DFT results

DD-RSH-CAM gives a substitutional barium impurity at the silicon site in hafnon (hafnium silicate) a distance from the Ba atom to its nearest neighbour, O (charge +3) of 2.34 Å, a displacement of the Ba atom from the lattice site (charge +3) of 0.91 Å, a distance from the Ba atom to its nearest neighbour, O (charge +1) of 2.29 Å, a displacement of the Ba atom from the lattice site (charge +1) of 0.80 Å, a distance from the Ba atom to its nearest neighbour, O (charge 0) of 2.27 Å and a displacement of the Ba atom from the lattice site (charge 0) of 0.84 Å.